wolframite InO₄Ta (space group P2/c), neutral vacancy on the Ta sublattice, 24-atom cell by GGA-PBE => total spin magnetic moment of the cell 5 μ_B, maximum atom-resolved spin moment 0.776 μ_B
tetragonal HfO₃Sr (space group I4/mcm), Bi dopant on a Sr site, 1 in 8 by r²SCAN => total spin magnetic moment of the cell 1 μ_B, maximum atom-resolved spin moment 0.232 μ_B